First-principles data

CsScS2 (R3m, No. 160), substitutional N impurity at the S site (NS) (site 2 of 2), 1 out of 14 by r²SCAN → substitutional energy 3.79 eV
Zr5N2 (P-1, No. 2), neutral N vacancy defect (VN), 28-atom supercell by r²SCAN → electronic DOS in a window of about ±0.4 eV centered on the Fermi energy 0.697 states/eV per atom
Ni8SnAs2 (001) (P-1, No. 2), d_slab = 18.0 Å by HSE → work function 4.92 eV
Al5N3As2 (C2, No. 5) by MS-PBEl → volume per atom 14.5 Å³ per atom